According to PBE+U, a sheet of CdMnCl4 (+1% uniaxial strain in its plane, at right angles to a shortest lattice vector) (remark: doubtful) has a direction-averaged hole mass m<sub>h</sub> (harmonic mean) of 1.114 m₀.
According to r2SCAN meta-GGA, NbMoAs<sub>4</sub> (space group #8) (-1.2% uniaxial strain along [010]) has a unit-cell edge length a of 9.230 Å, a unit cell dimension b of 3.336 Å, a lattice parameter c of 7.802 Å, a theoretical density of 7.726 g/cm³, an average nearest-neighbor distance of 2.583 Å and a shortest Nb–neighbor distance in the first coordination shell of 2.649 Å.
At the DFT (PBE) level, zinc-blende CdSe (+3% uniaxial strain along [001], other dimensions held) shows a strain energy E<sub>s</sub> of 3.986 meV/atom and a uniaxial stress σ (positive in tension) of 1.655 GPa.
At the DFT (PBE) level, B2 LiMg (space group #221) shows a density of states within about 0.2 eV of the Fermi energy of 0.412 states/eV per atom and a mean Fermi speed of 9.232 10⁵ m/s.
At the rev-vdW-DF2 level, ordered SnS<sub>0.5</sub>Se<sub>0.25</sub>Te<sub>0.25</sub> (space group #6) shows a calculated bandgap of 0.5 eV.
At the DFT (PBE) level, PtSi (space group #216) shows a B<sub>0</sub> of 123 GPa.
At the GFN1-xTB (tight binding) level, Nb<sub>4</sub>Se<sub>3</sub> (space group #166) shows a Hill shear modulus of 20.03 GPa, a Hill Young's modulus E<sub>H</sub> of 53.02 GPa, a C11 of 70.94 GPa, a C12 of 26.21 GPa, a C13 of 42.44 GPa and a C33 of 105.3 GPa.
According to DFT (PBEsol), InAl<sub>2</sub>Sb<sub>3</sub> (space group #156) (+1% uniaxial strain along [0001]) has a unit-cell edge length a of 4.436 Å, a lattice parameter c of 10.98 Å, a theoretical density of 4.740 g/cm³, an average nearest-neighbor distance of 2.699 Å, a shortest Sb–neighbor distance in the first coordination shell of 2.671 Å and a maximum first-shell bond length around antimony of 2.828 Å.
According to PET-OMAD-S (machine-learned potential), Pb6Cd2S3Se5 (space group Pm) has a formation energy from the elements of -0.5 eV atom⁻¹.
According to DFT (PBEsol), Sn5SSe4 (space group Immm) has a volume of 26 A^3/atom.
According to r2SCAN meta-GGA, an atomically thin sheet of NbWSe<sub>4</sub> has a density of states within about 0.2 eV of the Fermi energy of 0.515 states/eV per atom.
At the SevenNet-l3i5 (machine-learned potential) level, Ti3Nb3Al2C4 (space group P3m1) shows a Hill shear modulus of 86.61 GPa, a Hill Young's modulus E<sub>H</sub> of 224.0 GPa, a C11 of 316.9 GPa, a C12 of 127.8 GPa, a C13 of 116.1 GPa and a C33 of 274.8 GPa.
At the DFT (PBE) level, antifluorite Li<sub>2</sub>Te shows a direction-averaged hole mass m<sub>h</sub> (harmonic mean) of 0.472 m₀, a Hill shear modulus of 18.59 GPa, a Hill Young's modulus E<sub>H</sub> of 45.09 GPa, a C11 of 46.92 GPa and a C12 of 15.77 GPa.
According to DFT (PBE), rutile GeO<sub>2</sub> has a calculated minimum vertical band gap of 1.200 eV. When it is measured, the band gap is 4.68 eV (rutile).
According to HSE06@PBE, ZnSnO3 (space group R3c) has a calculated minimum vertical band gap of 2.764 eV. Experiment gives it a band gap of 3.4 eV.
According to r2SCAN meta-GGA, ordered PbSn<sub>4</sub>Se<sub>2.5</sub>Te<sub>2.5</sub> (space group #8) (-0.8% biaxial strain in the (001) plane) has a volume of 31 A^3/atom.
According to SevenNet-l3i5 (machine-learned potential), CsInCl<sub>4</sub> (space group #166) (remark: doubtful: the cell is unstable against strain in DFT) has a C11 of 13.83 GPa, a C12 of 41.31 GPa, a C13 of 14.89 GPa, a C33 of 23.74 GPa and a C44 of 11.92 GPa.
At the PET-OMat-S (machine-learned potential) level, Hf<sub>4</sub>NbN<sub>5</sub> (space group #139) (remark: without LO-TO splitting) shows a highest-frequency Γ mode without LO–TO splitting of 564 cm⁻¹.
According to DFT (PBE), Ba2TiVS6 (space group P-3m1) (remark: doubtful) has a density of states within about 0.2 eV of the Fermi energy of 0.320 states/eV per atom.
At the r2SCAN meta-GGA level, In4PO4I (space group C2/m) (+1% uniaxial strain along [100]) (remark: doubtful: the average over energy may be far from the value at the Fermi level itself, and can even change the other way) shows a density of states within about 0.2 eV of the Fermi energy of 0.273 states/eV per atom.
According to HSE06@PBE, a sheet of Sn2S3Se (remark: doubtful) has an EA of 5.1 eV.
At the DFT (PBE) level, CaSi<sub>2</sub> (space group #213) shows a lowest ω<sub>opt</sub>(Γ) (< 0 if imaginary) of 61.44 cm⁻¹.
At the revPBE level, ordered Sc<sub>0.75</sub>Ga<sub>0.25</sub>N (space group #6) shows a calculated bandgap of 1.2 eV.
At the DFT (PBE) level, ordered Al<sub>0.5</sub>In<sub>1.5</sub>O<sub>3</sub> (space group #146) (-0.8% biaxial strain in the (0001) plane) shows a strain perpendicular to the (0001) plane of 0.699 %.